Calculated properties

complex formed between MoOCl₄ and Si(NH₂)(OSiH₃)₃ in the gas phase before they react to yield MoO(NH₂)Cl₃ and SiCl(OSiH₃)₃, singlet; second reactant: a molecular model of an amino group on oxide; surface modeled: silicon oxynitride by PBE0-D3(BJ)//ωB97X-D3(BJ) (remark: not checked against measurements) -> relative enthalpy ΔH at 298 K (isolated reactants taken as zero) -81.2 kJ/mol
intermediate along the SiH₃N(CH₃)₂ + SiHCl₃ → SiH₃SiCl₃ + HN(CH₃)₂ silylation pathway in the gas phase, singlet, whose only reacting bonds are the old Si-N and the new H-N by PBE0-D3(BJ)//ωB97X-D3(BJ) (remark: not checked against measurements) -> relative enthalpy ΔH at 298 K (isolated reactants taken as zero) 79.2 kJ/mol
pre-reaction complex of the gas-phase protolysis TiBr₄ + HN(CH₃)₂ → Ti(N(CH₃)₂)Br₃ + HBr, singlet by PW6B95-D3(BJ)//ωB97X-D3(BJ) (remark: not checked against measurements) -> relative enthalpy ΔH at 298 K (isolated reactants taken as zero) -75.0 kJ/mol
GaH(C₂H₅)₂···BH₂CH₂CH₃ product complex formed by gas-phase ligand exchange between Ga(C₂H₅)₃ and BH₃, singlet by PBE0-D3(BJ)//ωB97X-D3(BJ) (remark: not checked against measurements) -> relative enthalpy ΔH at 298 K (isolated reactants taken as zero) -166.8 kJ/mol
reactant complex of the gas-phase reaction MoO2Br2 + Si(NH2)(OSiH3)3 → MoO2(NHSi(OSiH3)3)Br + HBr, singlet; second reactant: a molecular model of an amino group on oxide; surface modeled: silicon oxynitride by r2SCAN-D4//ωB97X-D3(BJ) (remark: not checked against measurements) -> relative enthalpy ΔH at 298 K (isolated reactants taken as zero) -64.6 kJ/mol
complex formed between WCl₅ and C₆H₅OH in the gas phase before they react to yield W(OC₆H₅)Cl₄ and HCl, doublet; second reactant: a molecular model of a phenolic hydroxyl; surface modeled: an oxidised carbon mask, or a resist by PW6B95-D3(BJ)//ωB97X-D3(BJ) (remark: not checked against measurements; strong spin-orbit coupling is left out) -> relative enthalpy ΔH at 298 K (isolated reactants taken as zero) -54.6 kJ/mol
complex of SiH₃N(CH₃)₂ with atomic chlorine that precedes the gas-phase abstraction yielding SiH₂N(CH₃)₂ and HCl, doublet by PBE0-D3(BJ)//ωB97X-D3(BJ) (remark: not checked against measurements) -> relative enthalpy ΔH at 298 K (isolated reactants taken as zero) -96.4 kJ/mol
pre-reaction complex of the gas-phase ligand exchange RhCl₃ + AlI₃ → RhCl₂I + AlClI₂, singlet by PBE0-D3(BJ)//ωB97X-D3(BJ) (remark: not checked against measurements; a ground state's spin is unsure) -> relative enthalpy ΔH at 298 K (isolated reactants taken as zero) -45.9 kJ/mol
the reactant complex of the gas-phase reaction Al(CH3CH(CH3)O)(CH3)2 + cyclo[OSiH2OSiH2OSiH2] → Al(OSiH2OSiH2OSiH2CH3)(CH3CH(CH3)O)(CH3), singlet; second reactant: a molecular model of a siloxane ring of three Si; surface modeled: silica by PBE0-D3(BJ)//ωB97X-D3(BJ) (remark: not checked against measurements) -> relative enthalpy ΔH at 298 K (isolated reactants taken as zero) -97.9 kJ/mol
complex formed between HF and Si(NH₂)(OSiH₃)₃ in the gas phase before they react to yield NH₃ and SiF(OSiH₃)₃, singlet; second reactant: a molecular model of an amino group on oxide; surface modeled: silicon oxynitride by ωB97M-V//ωB97X-D3(BJ) (remark: not checked against measurements) -> relative enthalpy ΔH at 298 K (isolated reactants taken as zero) -41.6 kJ/mol
reactant complex of the gas-phase reaction Ru(EtCp)(dmpd) + C6H5OH → Ru(OC6H5)(dmpd) + EtCpH, singlet; second reactant: a molecular model of a phenolic hydroxyl; surface modeled: an oxidised carbon mask, or a resist; EtCpH: 1-ethylcyclopentadiene, dmpd: 2,4-dimethylpentadienyl by PW6B95-D3(BJ)//ωB97X-D3(BJ) (remark: not checked against measurements) -> relative enthalpy ΔH at 298 K (isolated reactants taken as zero) -40.1 kJ/mol
intermediate in the gas-phase ligand metathesis Rh(CH₂CHCH₂)(CO)₂ + Si₂H₆ → RhH(CO)₂ + CH₂CHCH₂SiH₂SiH₃, singlet, whose only reacting bonds are the old Rh-C and the new Rh-H by ωB97M-V//ωB97X-D3(BJ) (remark: not checked against measurements) -> relative enthalpy ΔH at 298 K (isolated reactants taken as zero) -24.9 kJ/mol
reactant complex of the gas-phase oxidative addition Ru(C2H5)Cp(CO) + HCl → RuH(C2H5)CpCl(CO), singlet by PBE0-D3(BJ)//ωB97X-D3(BJ) (remark: not checked against measurements) -> relative enthalpy ΔH at 298 K (isolated reactants taken as zero) -30.7 kJ/mol
gas-phase association complex of Al(CH₃)₃ and Si(OH)(OSiH₃)₃ preceding formation of Al(OSi(OSiH₃)₃)(CH₃)₂ with loss of CH₄, singlet; second reactant: a molecular model of a lone silanol; surface modeled: silica by r2SCAN-D4//ωB97X-D3(BJ) (remark: not checked against measurements) -> relative enthalpy ΔH at 298 K (isolated reactants taken as zero) -75.1 kJ/mol
product complex of the gas-phase reaction Si(OCH3)3(CH2CH2CH3) + B(OH)(OSiH3)2 → Si(OCH3)2(CH2CH2CH3)(OB(OSiH3)2) + CH3OH, singlet; second reactant: a molecular model of boron's hydroxyl; surface modeled: silica by PBE0-D3(BJ)//ωB97X-D3(BJ) (remark: not checked against measurements) -> relative enthalpy ΔH at 298 K (isolated reactants taken as zero) -41.8 kJ/mol
pre-reaction complex of the gas-phase insertion TaBr₅ + SiF₂ → Ta(SiBrF₂)Br₄, singlet by PBE0-D3(BJ)//ωB97X-D3(BJ) (remark: not checked against measurements) -> relative enthalpy ΔH at 298 K (isolated reactants taken as zero) -41.0 kJ/mol